Computed values

LDA gives Pt4CoCuAl6 in I4/mmm (+1% biaxial strain in the (001) plane) a density of states N(E) averaged over approximately E_F ± 0.4 eV of 0.360 states/eV per atom.
PET-OMAD-S (machine-learned potential) predicts that Hf3TiP4 in P-6m2 (P-6m2 order with 0% unlike pairs) has a formation energy from the elements of -1.3 eV/atom.
PBEsol gives Ti4Ru2Fe4Ir2Zn3Ga in Fmm2 a density of states N(E) averaged over approximately E_F ± 0.4 eV of 0.911 states/eV per atom, a spin polarisation near the Fermi level of -57.55 % and a highest spin moment of any atom of 1.413 μ_B.
PBEsol predicts that Rh4Ru5 in I4/mmm has a density of states N(E) averaged over approximately E_F ± 0.2 eV of 0.982 states/eV per atom.